Calculated properties

crystal; system; method; remark; activation energy from the adsorbed state [eV]; relative energy of the transition state (zero = separated reactants) [eV]; E_a,rev (from adsorbed products) [eV]; energetic span δE, max(E_j − E_i) with state j after state i, desorption included [eV]
α-cristobalite SiO₂(101) with single silanols (one OH per surface Si) at 4.9 per nm²; "reaction O-Mn(iPr-amd)* + H2 → O-MnH* + HiPr-amd (co-reactant's ligand exchange; following O-H* + Mn(iPr-amd)2 → O-Mn(iPr-amd)* + HiPr-amd; the grafted Mn is bonded to one O and one OH of the surface; iPr-amd = N,N'-diisopropylacetamidinato), cell cross-section 1.63 nm² parallel to the surface"; r²SCAN+rVV10; "this method missed its lab check on barriers; a lower path may exist"; 1.04; 0.96; 0.89; 1.60